Y on Hf's site near the interface of amorphous HfO2 on amorphous InGaZn4O7, 0.7 Å into the amorphous HfO2 from interface 1, at a site bonded to 5 O by HSE (remark: one site in one model; a metastable level; this method missed its lab check; includes rebonding) => vertical level above valence band of amorphous InGaZn4O7 (charge -1 to 0) 0.31 eV, relaxation energy after the vertical transition (charge -1 to 0) 1.28 eV, mass-weighted displacement ΔQ between the charge states (0/-1) 5.7 amu^½ Å